Simulation summary

When triclinic Hf$_{3}$O$_{5}$ (space group P-1) is calculated with r2SCAN, the maximum atomic magnetic moment μ$_{max}$ is 0.14 μ_B, the magnetic polarization J is 0.01 T, the magnitude of the spin polarization at the Fermi level is 16 % and the ferromagnetic stabilization energy relative to the lowest competing magnetic order is 14 meV per magnetic atom. When monoclinic NaOsSiO$_{5}$ (space group C2/c) is calculated with HSE06, the maximum atomic magnetic moment μ$_{max}$ is 1.25 μ_B and the magnetic polarization J is 0.00 T. When the (211) face of triclinic Mg$_{2}$TiNbO$_{5}$N (space group P1) is calculated with r2SCAN, the γ$_{surf}$ is 1.18 J/m2. We ran r2SCAN on rhombohedral CuTi$_{2}$N$_{3}$ (space group R-3m) (spin-unpolarized) and found that its ΔH$_{f}$ is -1.25 eV/atom.